Simulation summary

3C-SiC [F-43m], Al on Si's site next to Al on Si's site, 3C polytype, charge -1, spin 1/2, about C2v symmetry, nucleus: C with 2 Si at 1.83 Å and 2 Al at 2.01 Å, with the most spin by DD-PBE0 on HSE06 geometries → ¹³C Fermi contact term a 21.9 MHz, dipolar part of the ¹³C hyperfine interaction, (A∥ − A_iso)/2 35.2 MHz, spin density integrated over the atom's Voronoi cell 0.362 electrons
cubic diamond (C), (Mg_C + S_C) complex, charge -1, spin 1/2, about Cs symmetry, nucleus: C with 3 C at 1.52 to 1.54 Å and 1 S at 1.71 Å, 1.71 Å from the atom with the most spin, mean of 2 alike by DFT-HSE06 (remark: this charge is never the stable one; probably depends on the cell's size) → ¹³C Fermi contact term a 32.5 MHz, dipolar part of the ¹³C hyperfine interaction, (A∥ − A_iso)/2 0.99 MHz, spin density integrated over the atom's Voronoi cell 0.020 electrons, l = 0 projected spin population in the atom's PAW sphere 0.004 electrons, p contribution to the site's PAW-sphere spin magnetisation -0.001 electrons